Calculated properties

LC-ωPBE-D3(BJ)/SMD//B3LYP-D4 predicts that the aqueous cleavage of the Ga-O bond of Ga(OH)F(H2O)-OGa(OH)2(H2O) (a cluster model of Ga2O3) by acid hydrolysis with H3O⁺ (3 further explicit waters, etchant at 1 mol/L, hydrolysis) (remark: this method missed its lab check; the metal has fewer neighbors than in many solids, so may react far more easily than its film; the metal may hold too few waters; ωB97M-V's barriers on metals are below measured ones; forms with a further bridge, which can be much lower, were left out) has a ΔG‡ at 25 °C (maximum rise in G from the reactants or any prior minimum) of 35.9 kJ mol⁻¹ and a common logarithm of the transition-state theory (TST) rate per bond per second in 1 molar etchant at 25 °C of 6.5.